First-principles data

[PBEsol] Ti₃Fe₈Al (space group #160) (remark: doubtful): mean density of states in a window of roughly ±0.4 eV centred on E_F = 0.988 states/eV per atom, spin polarisation in the vicinity of the Fermi level = -6.28 %, highest spin moment of any atom = 1.648 Bohr magnetons
[LDA] BaAg₂CuF₈ (space group #82): mean density of states in a window of roughly ±0.4 eV centred on E_F = 0.371 states/eV per atom, highest spin moment of any atom = 0.000 Bohr magnetons